Computed values

With r²SCAN+rVV10, we obtain for monoclinic Li₂Si₆O₁₃ (Cc, monoclinic) a frequency of the lowest Γ-point optical mode of 49 cm⁻¹ and an ω_max(Γ) with LO–TO splitting of 1270 cm⁻¹.
With r²SCAN, of the electrons alone, at long wavelengths, we obtain for double perovskite La₂MgGeO₆ a refraction index of 2.094 and a linear birefringence of 0.040.